P3N5 in P21/c, (10-1) surface by r2SCAN -> surface energy 0.82 J/m2
VRh in I41/amd, (112) surface by r2SCAN -> surface energy 2.24 J/m2
TaMnAl in Cmcm, No. 63, (100)-oriented surface by r2SCAN -> surface energy 2.27 J/m2
Cd4TlBiAs4 in P2/m, (201) surface by r2SCAN -> surface energy 0.32 J/m2